{"compound": "zirconium monocarbide", "space_group": "Fm-3m", "system": "in the TaC lattice", "measured": "unstrained ZrC (NaCl type, Fm-3m): Debye temperature = 690 K (from elastic constants); unstrained ZrC (cubic, Fm-3m): Poisson's ratio = 0.196 (polycrystal, 293 K)", "method": "GGA-PBE", "Poisson's ratio νH in the Hill approximation": 0.258, "longitudinal acoustic velocity (polycrystalline average) [km/s]": 9.462, "vt (polycrystal) [km/s]": 5.406, "Debye temperature ΘD from the average sound velocity [K]": 798.6}
{"compound": "zinc-blende CdTe", "space_group": "F-43m", "measured": "Poisson's ratio = 0.4, longitudinal speed of sound = 3.4 km/s (zincblende, 300 K), transverse speed of sound = 1.7 km/s (zincblende, 300 K), Debye temperature = 160 K (zincblende, calorimetric, low-temperature limit)", "method": "LDA", "Poisson's ratio νH in the Hill approximation": 0.349, "longitudinal acoustic velocity (polycrystalline average) [km/s]": 3.320, "vt (polycrystal) [km/s]": 1.600, "Debye temperature ΘD from the average sound velocity [K]": 166.0}
{"compound": "ordered AlSb0.75P0.25", "space_group": "P-43m", "system": "in the Ga4Sb3P lattice", "method": "GGA-PBEsol", "Poisson's ratio νH in the Hill approximation": 0.294, "longitudinal acoustic velocity (polycrystalline average) [km/s]": 5.226, "vt (polycrystal) [km/s]": 2.824, "Debye temperature ΘD from the average sound velocity [K]": 315.9}
{"compound": "ZrNiF6", "space_group": "Fm-3m", "method": "GGA-PBE", "Poisson's ratio νH in the Hill approximation": 0.316, "longitudinal acoustic velocity (polycrystalline average) [km/s]": 6.232, "vt (polycrystal) [km/s]": 3.233, "Debye temperature ΘD from the average sound velocity [K]": 423.5}
{"compound": "diamond cubic tin", "measured": "Debye temperature = 210 K (gray); Sn (I41/amd): Knoop hardness = 7.2 kgf/mm² (polycrystal, 50 g load), longitudinal speed of sound = 3300 m/s, or 3.3 km/s (293 K), transverse speed of sound = 1.67 km/s (293 K, isotropic solid); Sn (beta (white tin), I41/amd): Poisson's ratio = 0.33", "method": "GGA-PBEsol", "Poisson's ratio νH in the Hill approximation": 0.281, "empirical-model Hv [GPa]": 3.287, "longitudinal acoustic velocity (polycrystalline average) [km/s]": 3.549, "vt (polycrystal) [km/s]": 1.960, "Debye temperature ΘD from the average sound velocity [K]": 199.2}
{"compound": "BaSrZr2O6", "space_group": "Fm-3m", "method": "GGA-PBEsol", "Poisson's ratio νH in the Hill approximation": 0.254, "longitudinal acoustic velocity (polycrystalline average) [km/s]": 7.098, "vt (polycrystal) [km/s]": 4.076, "Debye temperature ΘD from the average sound velocity [K]": 554.2}
{"compound": "titanium orthosilicate", "space_group": "F-43m", "method": "PBE+U", "Poisson's ratio νH in the Hill approximation": 0.392, "longitudinal acoustic velocity (polycrystalline average) [km/s]": 8.890, "vt (polycrystal) [km/s]": 3.747, "Debye temperature ΘD from the average sound velocity [K]": 457.1}
{"compound": "Tl2Te5", "space_group": "I4/m", "method": "GGA-PBEsol", "remark": "doubtful", "Poisson's ratio νH in the Hill approximation": 0.271, "vt (polycrystal) [km/s]": 1.173, "Debye temperature ΘD from the average sound velocity [K]": 120.5}